First-principles data

## monoclinic V5MnB8 in C2, #5
PBEsol results
lattice parameter a: 4.191 Å
b lattice parameter: 13.07 Å
c-axis length: 4.191 Å
crystallographic density D_x: 5.731 g/cm³
nearest-neighbor distance averaged over all atoms: 1.936 Å
lattice angle β of the conventional cell: 90.56 deg